Computed values

DFT-LDA run on NbOI2 (C2), -3% uniaxial strain along [001], other dimensions held (remark: doubtful) finished: energy relative to the unstrained cell = 8.025 meV/atom, uniaxial stress, positive in tension = -3.436 GPa
PET-OMat-S (machine-learned potential) run on AgCuCl2 (P3m1), +2.4% biaxial strain in the (0001) plane, other dimensions held finished: energy relative to the unstrained cell = 5.537 meV/atom, mean in-plane stress, positive in tension = 1.508 GPa